Computed values

crystal; system; functional; remark; result
an N vacancy with added S near the interface of Si3N4 on the polar faces of GaN; 1.2 Å into the amorphous Si3N4 from interface 1, the Ga face, (0001), of GaN against Si3N4; HISS; "one site in one model; not checked against measurements"; "dissociation energy for release of a free S atom, defect charge q = +1 in both initial and final states 5.69 eV; binding energy of S in the p-type limit (EF at the GaN VBM, free-atom reference, positive if bound) 3.18 eV; energy released on binding a free S atom with the Fermi level in the middle of the GaN band gap 5.69 eV; binding energy relative to an isolated S atom with the Fermi level at the conduction band minimum of GaN (positive = bound) 4.08 eV"
N vacancy with added S near the Al2O3/GaN(0001) interface; 1.5 Å deep in GaN, interface 1, Ga-face (0001) GaN/Al2O3; HISS; "one site in one model; the defect moves or rebonds away from this site; includes a wider rearrangement of the stack; a lower state of another sort isn't counted; not checked against measurements"; binding energy of S in the p-type limit (EF at the GaN VBM, free-atom reference, positive if bound) 0.59 eV
an O vacancy with added S near the interface of amorphous Al2O3 on β-Ga2O3(-201); 1.1 Å into the amorphous Al2O3 from interface 1; r2SCAN meta-GGA; "one site in one model; a lower structure may be missing; not checked against measurements"; binding energy (positive if bound) relative to a free S atom (Fermi level at mid-gap of β-Ga2O3) 2.98 eV
oxygen vacancy with incorporated sulfur near the interface between amorphous Al2O3 and the amorphous InGa3Zn2O8 beneath it; z = 0.7 Å into amorphous Al2O3, with z = 0 at interface 1; r2SCAN meta-GGA; "one site in one model; a lower state of another sort isn't counted; a lower structure may be missing; the passivant doesn't stay bonded at the defect; includes a wider rearrangement of the stack; an unsure charge correction; not checked against measurements"; binding energy with respect to atomic S (positive = exothermic binding) at EF = EV of amorphous InGa3Zn2O8 6.10 eV